Simulation summary

[r²SCAN] a-InGaZnO₄ (low density, 5.53 g/cc), Zn atom (bonded to 4 O; 3.55 Å from the defect) at an O vacancy (charge +2; the missing O was bonded to 2 In, 1 Ga and 1 Zn; nearest metals Zn at 2.2 Å, In at 2.5 Å, In at 2.6 Å, Ga at 3.0 Å and Ga at 3.3 Å) (remark: such values missed their lab check; a learned potential made the glass; includes a lasting rearrangement of the glass): quadrupole coupling C_Q of ⁶⁷Zn = 20.2 MHz, field-gradient asymmetry η = 0.80
[HSE06 on r2SCAN geometries] In-Zn-O in the amorphous phase (In:Zn at. ratio 1:1), Zn atom (bonded to 4 O at 1.96 to 2.06 Å), quenched structure 4, no defects (remark: such values missed their lab check; a learned potential made the glass): quadrupole coupling C_Q of ⁶⁷Zn = 34.7 MHz